evGW0 run on Ga2S3 (gallium(III) sulfide) (Imm2, #44) finished: calculated energy band gap = 3.22 eV; vs measured: Ga2S3 (α, monoclinic, Cc): optical gap 3.44 eV